Task: estimate the r2SCAN on r2SCAN+rVV10 geometries result for a surface O atom (bonded to H and Hf, and to Si of the adsorbate; donating an H bond to O; 0.1 Å below the adsorbate-free surface's top heavy atom) beside intact adsorbed SiBr4 on hydroxylated monoclinic HfO2(-111), with 2.3 terminal OH and 2.3 bridging OH per nm² (coverage 0.76 per nm²) (remark: partly dissociated, with a bond stretched by over 18%; at best metastable, as a reacted form is lower).
Answer: O Bader charge (ground state) -1.45 e and net Bader charge of the core-ionized oxygen atom, core-hole charge included -1.08 e